amorphous InGaZnO₄ quenched at 3 K/ps, O atom (bonded to 1 In and 2 Ga; 3.09 Å from the defect) at interstitial H (charge -1; as a hydroxyl; nearest metals Ga at 2.4 Å, Ga at 2.5 Å, Zn at 2.5 Å, Ga at 2.6 Å and In at 2.7 Å) by LAK on r2SCAN geometries (remark: such values missed their lab check; a learned potential made the glass; metals trap two of the electrons, and in HSE06 such forms are almost never as stable as charge +1; includes a lasting rearrangement of the glass) → ¹⁷O quadrupole coupling constant (C_Q) 4.71 MHz
(101̄0)-plane 180° domain wall of wz-Al₀.₁₆₇Sc₀.₄₁₇Ga₀.₄₁₇N, zigzag inversion domain boundary (IDB*), single random configuration of 216 sites by LDA on r2SCAN+rVV10 geometries (remark: not checked against measurements) → wall energy 169 mJ/m², mean Eb for domain wall motion by one step, wall kept flat 267 mJ/m²
alpha-quartz SiO₂ (space group P3₂21), Al_Si–Cuᵢ pair, charge +1, spin 1/2, about C1 symmetry, nucleus: Cu with 3 O at 1.86 to 1.99 Å, part of the defect and with the most spin by PBEsol on HSE06 geometries (remark: not checked against measurements) → copper-63 quadrupolar coupling constant 52.5 MHz
initially bare Cu(111), then modified (added Br: 4.6 per nm²), recoil ejection of Br from the surface, kick along the outward normal to the Br atom, which has 3 Br-Cu bonds to the surface and lies 0.01 Å below the highest atom, 0.66 nm² cell at 0 K by r²SCAN → mean length of its Br-Cu bonds to the surface (before the kick) 2.51 Å, q(Br) of the kicked atom (Bader partitioning, before recoil) -0.42 e, average Bader charge on the bonded Cu neighbours prior to recoil 0.11 e
gas-phase dissociation GaEt⁺ → Ga⁺ + C2H5 by ωB97M-V//ωB97X-D3(BJ) (remark: not checked against measurements) → D(0 K) 0.93 eV
single Ta atom on Se-deficient freestanding monolayer 1T-PtSe₂, one Se atom removed from the top surface by HSE06+rVV10 on r2SCAN+rVV10 geometries (remark: not checked against measurements; may not be converged; assumes that the spin changes freely; a lower state that displaces an atom of the sheet isn't counted; a site away from the opening is lower) → activation energy for penetration of the sheet from its lowest-energy site 3.84 eV
amorphous In-Ga-Zn oxide (In:Ga:Zn = 1:1:2), O atom (bonded to 1 In and 3 Zn; 2.63 Å from the defect) at an O vacancy holding one H (charge -1; as H on metal; the missing O was bonded to 2 In and 2 Zn; nearest metals Zn at 1.6 Å, In at 1.9 Å, Zn at 2.3 Å, In at 2.8 Å and Zn at 3.5 Å) by LAK on r2SCAN geometries (remark: such values missed their lab check; a learned potential made the glass; metals trap two of the electrons, and in HSE06 such forms are almost never as stable as charge +1) → ¹⁷O quadrupole coupling constant (C_Q) -1.87 MHz
amorphous form of Ga₂O₃, Ga atom (neighbours O at 1.86, 1.88 and 1.90 Å; H at 1.56 Å; nearest metal Ga at 2.90 Å; 1.56 Å from the defect) at an O vacancy holding two H (charge 0; as two H on metals; the missing O was bonded to 3 Ga; nearest metals Ga at 1.7 Å, Ga at 1.9 Å, Ga at 2.1 Å, Ga at 2.9 Å and Ga at 3.2 Å) by LAK on r2SCAN geometries (remark: such values missed their lab check; a learned potential made the glass) → C_Q (e²qQ/h) of ⁷¹Ga 29.8 MHz, electric-field-gradient (EFG) asymmetry η 0.09